We ran DD-r2SCAN on a hafnium monovacancy in monoclinic HfO2 (#14) (net spin 1 μB at charge -3 and 0 μB at charge -4) (remark: one charge is never the lowest (negative U)) and found that its mass-weighted lattice relaxation ΔQ between the -3 and -4 charge states is 3.58 amu^½ Å and its maximum ionic displacement between the -3 and -4 charge states is 0.25 angstrom. When a substitutional arsenic impurity at the silicon site in β-N4Si3 (net spin 0 μB at charge -1 and 1 μB at charge -2) is calculated with DD-r2SCAN (remark: it has rearranged away from the named sites; one charge is never the lowest (negative U)), the mass-weighted lattice relaxation ΔQ between the -1 and -2 charge states is 3.40 amu^½ Å and the maximum ionic displacement between the -1 and -2 charge states is 0.35 angstrom. When a silicon-on-carbon antisite in 4H-CSi (on the quasi-cubic site of C, net spin 1 μB at charge +1 and 0 μB at charge 0) is calculated with DD-r2SCAN, the mass-weighted lattice relaxation ΔQ between the +1 and 0 charge states is 0.70 amu^½ Å and the maximum ionic displacement between the +1 and 0 charge states is 0.05 angstrom. When a substitutional copper impurity in Si (net spin 0 μB at charge -1 and 1 μB at charge -2) is calculated with r2SCAN meta-GGA (remark: the spin is unsure), the mass-weighted lattice relaxation ΔQ between the -1 and -2 charge states is 1.23 amu^½ Å and the maximum ionic displacement between the -1 and -2 charge states is 0.07 angstrom. When As on Si's site next to a vacancy of O in alpha-quartz SiO2 (P3221) (net spin 1 μB at charge 0 and 0 μB at charge -1) is calculated with DD-r2SCAN, the mass-weighted lattice relaxation ΔQ between the 0 and -1 charge states is 5.53 amu^½ Å and the maximum ionic displacement between the 0 and -1 charge states is 0.53 angstrom.